Computed values

[rev-vdW-DF2//r2SCAN+rVV10] β-ZrF4(100) slab, ligand transfer F* + HBr → Br* + HF, which hands Br to a top Zr atom (originally bonded to 6 F), 1.54 nm^2 surface supercell (remark: not checked against measurements): lowest bound-state energy found, referenced to the separated reactants = -0.47 eV, reaction energy from the deepest bound state found to the separated products = 0.75 eV
[rev-vdW-DF2//r2SCAN+rVV10] fluorinated wurtzite ZnO(10-10), with 11.9 F per nm², ligand transfer F* + HCl → Cl* + HF, which hands Cl to a top Zn atom (originally bonded to 4 F and 1 O), 1.34 nm² cell (remark: not checked against measurements; the surface is metastable, as it has a lower form): lowest bound-state energy found, referenced to the separated reactants = -0.91 eV, reaction energy from the deepest bound state found to the separated products = 0.39 eV
[rev-vdW-DF2//r2SCAN+rVV10] amorphous AlF3 model, ligand transfer F* + AlH(CH3)2 → H* + AlF(CH3)2, which hands H to a top Al atom (originally bonded to 5 F), 1.39 nm^2 surface supercell (remark: not checked against measurements; one site of one small amorphous model): lowest bound-state energy found, referenced to the separated reactants = -2.07 eV, reaction energy from the deepest bound state found to the separated products = 1.85 eV